At the HSE06-D3(BJ)//r²SCAN+rVV10 level, the ligand transfer F* + Sn(acac)2 → acac* + SnF(acac), which hands acac to a top Al atom (originally bonded to 5 F) on amorphous AlF3 (1.39 nm^2 surface supercell) (remark: not checked against measurements; one site of one small amorphous model) shows an energy of the lowest-energy bound state located relative to the separated reactants of -3.10 eV and an energy change from the most tightly bound state found to the separated products of 2.38 eV.